Simulation summary

compound & symmetry & system & method & remark & result \\
\hline
Li₃WO₄(OH) & No. 2 & - & HSE06 & - & calculated direct gap E_g^dir 5.38 eV; calculated band gap with SOC 5.34 eV \\
NiAu₂ZrO₄ & No. 6 & - & r²SCAN+U & - & V/N 13.0 Å3/atom \\
Mn₄Ge & No. 87 & (1 2 1) face & r2SCAN & - & electron work function 4.27 eV \\
Co₆AlSi & No. 123 & (1 1 3) face & r2SCAN & - & surface energy γ 2.38 J/m2 \\
In₂HfO₅ & No. 2 & - & r2SCAN & - & V/N 12.6 Å3/atom \\
CrRuSbO7 & Cmcm & - & r²SCAN+U+rVV10 & - & enthalpy of formation -1.39 eV atom⁻¹ \\
BeGeW₂Te₆ & No. 4 & - & r²SCAN+rVV10 & - & V/N 26.7 Å3/atom \\
La₂FeVO₆ & No. 14 & - & r²SCAN+U & - & enthalpy of formation -3.05 eV atom⁻¹ \\
Cu₂Hg₂SnO₅ & No. 15 & - & r²SCAN+rVV10 & - & enthalpy of formation -0.80 eV atom⁻¹ \\
Y₃CuO₅ & No. 11 & spin-unpolarized & r2SCAN & - & calculated direct gap E_g^dir 2.76 eV \\
Ruddlesden-Popper Sr2ZrO4 & I4/mmm & - & r2SCAN & - & V/N 15.5 Å3/atom \\
ScIn₃Se₆ & No. 156 & - & r²SCAN+rVV10 & - & V/N 27.0 Å3/atom \\
Zr2Fe3Os & P63/mmc & - & r²SCAN+rVV10 & the magnetic order is undecided & maximum local magnetic moment 2.56 μ_B; magnetisation μ_0M 0.78 T; Fermi-level spin polarization magnitude 26 %; lowest energy among non-FM spin configurations, referenced to FM 1 meV per magnetic atom \\
SrErCuFeO₅ & No. 99 & - & r²SCAN+U & 4f moments left out & maximum local magnetic moment 3.72 μ_B; magnetisation μ_0M 0.00 T; lowest energy among non-FM spin configurations, referenced to FM -128 meV per magnetic atom \\
Y2MnNiSi2 & P21/m & - & r2SCAN & - & density ρ 5.34 g/cc; formation energy ΔE_cp relative to the most competing phases 15 meV atom⁻¹; cohesive energy (E_coh) 4.98 eV atom⁻¹; N(E_F) 0.40 per eV per atom \\
Ge₃Sb₄ & No. 11 & - & r²SCAN+rVV10 & - & net magnetic moment μ 0.00 μB/atom \\